Calculated properties

* O vacancy in W(110)/a-HfO2/W(110) with Δn_O = +6.2 nm⁻², within the amorphous HfO2 layer, d = 3.6 Å from the electrode's outermost plane, interface 2, 4 Hf neighbours, 8.8×10¹³ cm^-2: r²SCAN (remark: one site in one model) defect-to-electrode electron transfer (Bader charge analysis) -0.02, nearest Hf-Hf distance spanning the vacancy 3.26 Å
* vacant O site in a stack of non-crystalline Al2O3 between W(110) contacts, mixed Al/W site (1 Al, 3 W), 1.3 Å from the electrode's outermost plane at interface 2, 8.8×10¹³ cm⁻²: HSE06 (remark: one site in one model) defect-to-electrode electron transfer (Bader charge analysis) 1.04
* interstitial B in a stack of amorphous SiO2 between Ru(0001) electrodes with 1.1 more O per nm², 1.4 Å from the electrode's outer plane at interface 1, 10.5×10¹³ per cm²: PBEsol (remark: one site in one model) defect-to-electrode electron transfer (Bader charge analysis) 0.53, atoms-in-molecules (AIM) net charge on the boron atom 0.83 e
* oxygen vacancy in TaN(001)/a-HfO2/TaN(001) stack (+4.8 O/nm²), mixed Hf/Ta site (2 Hf, 1 Ta), 2.0 Å from the electrode's outermost plane at interface 2, 8.0×10¹³ cm⁻²: PBEsol (remark: one site in one model; the defect moves or rebonds away from this site) defect-to-electrode electron transfer (Bader charge analysis) 1.09
* O vacancy in an Mo(110)–m-HfO2(010)–Mo(110) sandwich containing 5.6 surplus O atoms per nm², distance to the outermost electrode plane 4.3 Å, interface 2, in HfO2 (monoclinic), coordination 4 Hf, sheet density 9.4×10¹³ cm⁻²: LAK (remark: one site in one model; only metastable here; unstable Bader basins) defect-to-electrode electron transfer (Bader charge analysis) 0.03
* Ru on Al's site in a stack of amorphous Al2O3 between Ru(0001) electrodes, mixed O/Ru site (3 O, 2 Ru), 2.0 Å from the electrode's outermost plane at interface 1, 10.5×10¹³ cm⁻²: r²SCAN (remark: one site in one model) defect-to-electrode electron transfer (Bader charge analysis) -0.79, shortest interatomic distance from the Ru atom to a bonded neighbor, O 2.02 Å, atoms-in-molecules (AIM) net charge on the ruthenium atom 0.73 e
* interstitial F in an Mo(110)-electroded amorphous SiO2 stack with an areal O excess of 1.8 nm⁻², interface 1, 5.7 Å from the electrode's outermost plane, within the amorphous SiO2, 8.9×10¹³ per cm²: r²SCAN (remark: one site in one model) defect-to-electrode electron transfer (Bader charge analysis) -0.51, atoms-in-molecules (AIM) net charge on the fluorine atom -0.87 e, shortest interatomic distance from the F atom to a bonded neighbor, Si 1.58 Å
* interstitial-type O defect in an electrode/dielectric/electrode stack of TaN(001) and amorphous SiO2 with 4.0 more O per square nanometre, distance to the outermost electrode plane 2.1 Å, interface 2, sheet density 8.0×10¹³ cm⁻²: r²SCAN (remark: one site in one model) defect-to-electrode electron transfer (Bader charge analysis) -0.80, shortest interatomic distance from the O atom to a bonded neighbor, Ta 1.71 Å, atoms-in-molecules (AIM) net charge on the oxygen atom -0.95 e
* V_O defect in a stack of m-ZrO2(010) sandwiched between TiN(001) electrodes, with added O at an areal density of 5.5 nm⁻², mixed Ti/Zr site (1 Ti, 2 Zr), 2.0 Å from the electrode's outermost plane at interface 1, 9.2×10¹³ cm⁻²: LAK (remark: one site in one model; the defect moves or rebonds away from this site; includes another atom's leaving its site) defect-to-electrode electron transfer (Bader charge analysis) 1.10
* interstitial B in a stack of amorphous HfO2 between Ru(0001) electrodes, 1.5 Å from the electrode's outer plane at interface 1, 10.5×10¹³ per cm²: HSE06 (remark: one site in one model; run without spin) defect-to-electrode electron transfer (Bader charge analysis) 0.31, atoms-in-molecules (AIM) net charge on the boron atom 0.68 e
* interstitial oxygen in a monoclinic HfO2(010) stack between TiN(001) electrodes, enriched by 3.7 O per nm², distance to the outermost electrode plane 1.7 Å, interface 1, sheet density 9.4×10¹³ cm⁻²: r²SCAN (remark: one site in one model) defect-to-electrode electron transfer (Bader charge analysis) -1.01, shortest interatomic distance from the O atom to a bonded neighbor, Ti 1.94 Å, atoms-in-molecules (AIM) net charge on the oxygen atom -1.19 e
* TiN(111)/orthorhombic Hf0.5Zr0.5O2/TiN(111) heterostructure with one Zr atom replaced by Al, 2.8 Å from the electrode surface plane at interface 1, coordinated by 6 O, 6.3×10¹³ cm⁻²: HSE06 (remark: one site in one model; run without spin) defect-to-electrode electron transfer (Bader charge analysis) -0.33, atoms-in-molecules (AIM) net charge on the aluminum atom 1.57 e
* N on O's site in a stack of orthorhombic Hf0.5Zr0.5O2 between W(001) electrodes with 6.0 more O per nm², mixed Hf/W site (1 Hf, 2 W), 1.3 Å from the electrode's outermost plane at interface 2, 7.5×10¹³ cm⁻²: HSE06 (remark: one site in one model) defect-to-electrode electron transfer (Bader charge analysis) -0.21, atoms-in-molecules (AIM) net charge on the nitrogen atom -1.52 e
* N-for-O substitution in a monoclinic HfO2(001) stack with Ti3AlC(001) electrodes on both sides, mixed Hf/Ti site (2 Hf, 1 Ti), 1.7 Å from the electrode's outermost plane at interface 1, 7.5×10¹³ cm⁻²: PBEsol (remark: one site in one model; the defect moves or rebonds away from this site) defect-to-electrode electron transfer (Bader charge analysis) -0.82, atoms-in-molecules (AIM) net charge on the nitrogen atom -1.93 e
* H_O in the Mo(110)/a-Al2O3/Mo(110) stack, mixed Al/Mo site (1 Al, 3 Mo), 0.9 Å from the electrode's outermost plane at interface 1, 8.9×10¹³ cm⁻²: HSE06 (remark: one site in one model; the defect moves or rebonds away from this site) defect-to-electrode electron transfer (Bader charge analysis) 0.52, atoms-in-molecules (AIM) net charge on the hydrogen atom -0.51 e
* interstitial H in a stack of amorphous HfO2 between Pt(111) electrodes, 1.9 Å from the electrode's outer plane at interface 1, 9.9×10¹³ per cm²: LAK (remark: one site in one model; run without spin) defect-to-electrode electron transfer (Bader charge analysis) 0.46, atoms-in-molecules (AIM) net charge on the hydrogen atom 0.56 e
* Al-for-Hf substitution in a monoclinic HfO2(001) stack with TaC(001) electrodes on both sides, mixed C/O site (1 C, 5 O), 2.2 Å from the electrode's outermost plane at interface 1, 7.5×10¹³ cm⁻²: HSE06 (remark: one site in one model) defect-to-electrode electron transfer (Bader charge analysis) -0.26, atoms-in-molecules (AIM) net charge on the aluminum atom 2.54 e
* oxygen vacancy in TiN(001)/a-Ta2O5/TiN(001) stack (+5.2 O/nm²), mixed Ta/Ti site (1 Ta, 1 Ti), 2.0 Å from the electrode's outermost plane at interface 1, 8.6×10¹³ cm⁻²: LAK (remark: one site in one model) defect-to-electrode electron transfer (Bader charge analysis) 0.81
* substitutional H_O in the a-Al2O3-based stack between TiN(001) electrodes, O excess 5.2 nm⁻², mixed Al/Ti site (2 Al, 1 Ti), 1.8 Å from the electrode's outermost plane at interface 1, 8.6×10¹³ cm⁻²: r²SCAN (remark: one site in one model) defect-to-electrode electron transfer (Bader charge analysis) 0.42, shortest interatomic distance from the H atom to a bonded neighbor, Al 1.68 Å, atoms-in-molecules (AIM) net charge on the hydrogen atom -0.74 e
* interstitial-type H defect in an electrode/dielectric/electrode stack of Pt(111) and amorphous ZrO2, distance to the outermost electrode plane 2.2 Å, interface 1, sheet density 9.9×10¹³ cm⁻²: HSE06 (remark: one site in one model; run without spin) defect-to-electrode electron transfer (Bader charge analysis) 0.42, atoms-in-molecules (AIM) net charge on the hydrogen atom 0.59 e
* substitutional C_O in the a-SiO2-based stack between TiN(001) electrodes, O excess 1.7 nm⁻², mixed Si/Ti site (2 Si, 1 Ti), 2.7 Å from the electrode's outermost plane at interface 1, 8.6×10¹³ cm⁻²: LAK (remark: one site in one model; the defect moves or rebonds away from this site; includes another atom's leaving its site) defect-to-electrode electron transfer (Bader charge analysis) -1.00, atoms-in-molecules (AIM) net charge on the carbon atom -2.90 e